{"formula": "gas-phase electron-impact dissociative ionization GaF3(CO) + e⁻ → CO⁺ + GaF3 + 2e⁻", "xc": "r2SCAN-D4//ωB97X-D3(BJ)", "remark": "not checked against measurements", "thermochemical threshold energy at 0 K [eV]": 14.39}
{"formula": "ionizing electron collision with gas-phase CH2=NH that yields the HCNH cation, a neutral H atom and 2 free electrons", "case": "parent molecule: methanimine", "xc": "PBE0-D3(BJ)//ωB97X-D3(BJ)", "thermochemical threshold energy at 0 K [eV]": 11.17}
{"formula": "dissociative attachment process e + NHBr → Br⁻ + NH in the gas phase", "xc": "PBE0-D3(BJ)//ωB97X-D3(BJ)", "remark": "not checked against measurements", "thermochemical threshold energy at 0 K [eV]": -1.02}
{"formula": "formation of the PO(OH)2⁺/H⁻ ion pair in electron collisions with free H3PO3 molecules", "case": "parent molecule: phosphonic acid", "xc": "CCSD(T)//ωB97X-D3(BJ)", "remark": "not checked against measurements", "thermochemical threshold energy at 0 K [eV]": 11.31}
{"formula": "process e⁻ + Ge(SH)3 → Ge(SH)2 + SH⁻ (dissociative attachment, gas phase)", "xc": "CCSD(T)//ωB97X-D3(BJ)", "remark": "not checked against measurements", "thermochemical threshold energy at 0 K [eV]": -0.96}
{"formula": "dissociative ionization of gas-phase Sn(GeH3)Cl3 by electron impact to give Sn(GeH3)Cl2⁺ + Cl + 2e⁻", "xc": "ωB97M-V//ωB97X-D3(BJ)", "remark": "not checked against measurements", "thermochemical threshold energy at 0 K [eV]": 11.20}
{"formula": "dissociative attachment process e + SF5 → F⁻ + SF4 in the gas phase", "xc": "ωB97M-V//ωB97X-D3(BJ)", "remark": "not checked against measurements", "thermochemical threshold energy at 0 K [eV]": -1.74}
{"formula": "gas-phase reaction e + TeO2Cl2 → TeO2Cl⁺ + Cl + 2e with rearrangement of the fragment ion", "xc": "PBE0-D3(BJ)//ωB97X-D3(BJ)", "remark": "not checked against measurements", "thermochemical threshold energy at 0 K [eV]": 11.78}
{"formula": "dissociative attachment process e + CoF(CO)2 → F⁻ + Co(CO)2 in the gas phase", "xc": "ωB97M-V//ωB97X-D3(BJ)", "remark": "not checked against measurements; the double hybrid and the other functionals disagree", "thermochemical threshold energy at 0 K [eV]": 1.36}
{"formula": "InBr⁻ formation by electron attachment to gas-phase InClBr with loss of a neutral chlorine atom", "xc": "r2SCAN-D4//ωB97X-D3(BJ)", "remark": "not checked against measurements", "thermochemical threshold energy at 0 K [eV]": 1.46}
{"formula": "gas-phase dissociative attachment (e + GaCl(OH2) → Cl + Ga(OH2)⁻, anion made up of weakly associated fragments)", "xc": "PBE0-D3(BJ)//ωB97X-D3(BJ)", "remark": "not checked against measurements", "thermochemical threshold energy at 0 K [eV]": 4.29}
{"formula": "electron-induced dipolar dissociation of gaseous ReO2(OH) into ReO2⁺ and OH⁻", "xc": "CCSD(T)//ωB97X-D3(BJ)", "remark": "not checked against measurements; some of this molecule's thresholds have a large triples correction; a ground state's spin is unsure", "thermochemical threshold energy at 0 K [eV]": 12.62}
{"formula": "dissociative attachment process e + CH2CHO → O⁻ + C2H3 in the gas phase", "case": "parent molecule: vinoxy radical", "xc": "CCSD(T)//ωB97X-D3(BJ)", "remark": "not checked against measurements", "thermochemical threshold energy at 0 K [eV]": 3.98}
{"formula": "gas-phase ion-pair formation e⁻ + Hdmpd → (CH3)2CCHCCH2⁺ + CH3⁻ + e⁻", "case": "parent molecule: 2,4-dimethyl-1,3-pentadiene", "xc": "ωB97M-V//ωB97X-D3(BJ)", "remark": "not checked against measurements", "thermochemical threshold energy at 0 K [eV]": 10.12}
{"formula": "gas-phase dissociative electron attachment e⁻ + MgMeCl → MgMe + Cl⁻", "xc": "PBE0-D3(BJ)//ωB97X-D3(BJ)", "remark": "not checked against measurements", "thermochemical threshold energy at 0 K [eV]": 1.24}
{"formula": "gas-phase dissociative electron attachment e⁻ + ZnMe(SH) → Zn(SH) + CH3⁻", "xc": "CCSD(T)//ωB97X-D3(BJ)", "remark": "not checked against measurements", "thermochemical threshold energy at 0 K [eV]": 3.17}
{"formula": "the gas-phase dissociative electron attachment e⁻ + MoCl4(PMe3)2 → MoCl3(PMe3)2⁻ + Cl", "xc": "r2SCAN-D4//ωB97X-D3(BJ)", "remark": "not checked against measurements", "thermochemical threshold energy at 0 K [eV]": 1.68}
{"formula": "gas-phase ion-pair formation e⁻ + Mn(MeCp)(CO) → Mn(MeCp)⁻ + CO⁺ + e⁻", "xc": "r2SCAN-D4//ωB97X-D3(BJ)", "remark": "not checked against measurements", "thermochemical threshold energy at 0 K [eV]": 14.64}
{"formula": "dissociative ionization of gas-phase SiCl3 by electron impact to give SiCl2⁺ + Cl + 2e⁻", "xc": "B2GP-PLYP-D3(BJ)//ωB97X-D3(BJ)", "remark": "not checked against measurements", "thermochemical threshold energy at 0 K [eV]": 12.33}
{"formula": "gas-phase dissociative electron attachment e⁻ + butyrolactone → C4H5O2⁻ (SMILES O=C1[CH]CCO1) + H", "case": "parent molecule: γ-butyrolactone", "xc": "B2GP-PLYP-D3(BJ)//ωB97X-D3(BJ)", "remark": "not checked against measurements", "thermochemical threshold energy at 0 K [eV]": 2.34}
{"formula": "the gas-phase dissociative ionization e⁻ + CF3CH2CF3 → CF3CH2CF2 + F⁺ + 2 e⁻", "case": "parent molecule: 1,1,1,3,3,3-hexafluoropropane", "xc": "ωB97M-V//ωB97X-D3(BJ)", "thermochemical threshold energy at 0 K [eV]": 22.83}
{"formula": "gas-phase dissociative electron attachment e⁻ + SiCl3(acac) → SiCl2(acac)⁻ (rearranged) + Cl", "case": "acac: acetylacetonato", "xc": "B2GP-PLYP-D3(BJ)//ωB97X-D3(BJ)", "remark": "not checked against measurements", "thermochemical threshold energy at 0 K [eV]": 1.75}
{"formula": "dissociative attachment process e + ZrBr2 → Br⁻ + ZrBr in the gas phase", "xc": "r2SCAN-D4//ωB97X-D3(BJ)", "remark": "not checked against measurements; a ground state's spin is unsure", "thermochemical threshold energy at 0 K [eV]": 1.32}
{"formula": "the gas-phase dissociative ionization e⁻ + ZnMe(SH) → Zn(SH) + CH3⁺ + 2 e⁻", "xc": "B2GP-PLYP-D3(BJ)//ωB97X-D3(BJ)", "remark": "not checked against measurements", "thermochemical threshold energy at 0 K [eV]": 12.83}